Calculated properties

According to PBE, VHf₂AlO₈ (space group I4̄, #82) ((001) in-plane biaxial strain of +3.6%) has an out-of-plane strain normal to (001) of -2.807 %.

At the MS2 level, ScGaAl2P4 (space group P4/mmm) (+2% biaxial strain in the (001) plane) shows an electronic density of states near the Fermi level (within about 0.2 eV) of 0.264 states/eV per atom.

According to GFN1-xTB (tight binding), NiCoSi₄ (space group R3̄m, #166) (uniaxially strained by +0.5% along [11̄00]) has a cell volume per atom of 14.2 Å³/atom.

According to PBEsol, AuSbO₂ (space group R3̄m, #166) (pressure: 10 GPa) (remark: doubtful) has an electronic density of states near the Fermi level (within about 0.2 eV) of 0.087 states/eV per atom.

According to PBEsol, Zr2Nb3C2N3 (space group Cm) (+1.5% uniaxial strain along [100]) has a cell volume per atom of 11.4 Å³/atom.

At the LDA (VWN) level, CdPt₂Ca (space group Fm3̄m, #225) (remark: doubtful) shows an electronic density of states near the Fermi level (within about 0.2 eV) of 0.425 states/eV per atom.

At the PET-OMat-S (machine-learned potential) level, ReFeB8 (space group C2/m) shows a G_VRH of 187.7 GPa, a Hill Young's modulus E_H of 456.7 GPa, a ν_VRH of 0.216, a polycrystalline longitudinal elastic wave velocity v_l of 8.662 km/s, an aggregate shear-wave velocity V_S of 5.210 km/s and a Debye characteristic temperature from elastic data of 861.8 K.

At the MACE-MPA-0 (machine-learned potential) level, BP (space group P6₃/mmc, #194) (remark: doubtful: it includes the strain energy of another functional's geometry) shows a relative energy vs. the wurtzite polymorph of 366.1 meV atom⁻¹.

According to PBE, SnAg₃ (space group Pm3̄m, #221) (with the lattice vectors of Pt₃Sn) has an electronic density of states near the Fermi level (within about 0.2 eV) of 0.269 states/eV per atom, an avg. Fermi velocity v_F of 12.21 10⁵ m/s, a G_VRH of 43.11 GPa, a Hill Young's modulus E_H of 119.2 GPa, a single-crystal elastic constant C11 of 205.6 GPa and a single-crystal elastic constant C12 of 152.1 GPa. Experimentally, unstrained SnAg3 (Pmmn) has a Young's modulus of 99 GPa (296 K).

According to PBE, KLaTi2O6 (space group Amm2) (+3.6% shear strain between [001] and [100]) has an average distance from each atom to its closest neighbor of 2.051 angstrom, a minimum first-shell distance around Ti of 1.870 angstrom and a longest Ti–X distance (X = first-shell neighbor) of 2.100 angstrom.

According to MACE-MPA-0 (machine-learned potential), Hg2ZnSSe2 (space group Cm) has a cell volume per atom of 27.0 Å³/atom.

According to PET-OMat-S (machine-learned potential), SnTiRu (space group P6₃/mmc, #194) has a lowest Γ-point phonon frequency excluding acoustic modes (imaginary reported as negative) of -85.99 cm-1.